Q: What does HSE06-D3(BJ)//r²SCAN+rVV10 give for the etch step (*Si)2(*SiBr)SiBr + H2O(g) → (*Si)2SiBr(OH) + *SiHBr (H2O breaking the Si-Si dimer bond) on Br/Si(100)-(2×1) with Br-Si-Si-Br dimers (lateral cell size: 1.18 nm²) (remark: not checked against measurements)?
A: The reactant adsorption energy (negative if bound) is -0.24 eV.

Task: estimate the HSE06-D3(BJ)//r²SCAN+rVV10 result for the etch step (*N)2(*NH)Si(OH) + H2O(g) → (*N)2Si(OH)2···*NH2 (H2O adding across the Si-N back bond (to *NH)) on amorphous Si<sub>3</sub>N<sub>4</sub> slab bearing 4.3 NH<sub>2</sub> and 4.3 NH per square nanometer of surface (Si site, starting neighbours O 1.64 Å, N 1.71 Å, N 1.79 Å, N 1.86 Å, 1.16 nm² surface cell) (remark: not checked against measurements; one patch of a glass that a learned potential made; one site of one small amorphous model; the surface is metastable, as it has a lower form).
Answer: reactant adsorption energy (negative if bound) -0.70 eV